Calculations on a free-standing (001) film of 6 cation layers cut from polar orthorhombic (Pca21) ZrO2 (polar axis c, with 2 HCl taken up on each face per 27 Å² cell, faces named by its polarization as cut) with HSE06 on r2SCAN+rVV10 geometries (remark: not checked against measurements; the film left that phase as it relaxed, and what it became depends on the search; rough, as the bare film leaves this phase) yield a ΔE_ads per HCl vs. the bare slab (exothermic if negative) of -1.297 eV.

With r2SCAN on r2SCAN+rVV10 geometries, we obtain for a free-standing (001) film of 6 cation layers cut from polar orthorhombic (Pca21) Hf0.5Zr0.5O2 (polar axis c, Hf and Zr in alternate planes, 1×2 cell, with 1 × (F⁻ added on the positive face and O replaced by F on the negative face) per 53 Å² cell) (remark: not checked against measurements; includes the effect of the field from its faces' net charge; rough, as the bare film leaves this phase) a ΔE_rxn per surface charge pair for bare slab + HF → modified slab + H2O of -0.918 eV.

With one-shot HSE06 on r2SCAN+rVV10 orbitals and geometries, we obtain for a freestanding HfO2 membrane with (100) faces and 8 cation layers, derived from the tetragonal P42/nmc polymorph (top and bottom surfaces each with 1 additional O bonded as peroxide per 37 Å² in-plane cell, indices in the 3.6 × 3.6 × 5.2 Å basis) (remark: not checked against measurements; it may have no barrier to the lower form; rough, as the bare film leaves this phase; only metastable) an adsorption energy per O atom as peroxide, relative to the bare film and O2 (negative if favorable) of 1.164 eV.